Computed values

## GaEt3 adsorbed on fluorinated α-Al2O3(0001), with 15.3 bridging F per nm², coverage 0.73 per nm², intact
r²SCAN+rVV10 results
shortest non-bonded adsorbate Ga to surface F distance: 3.34 angstrom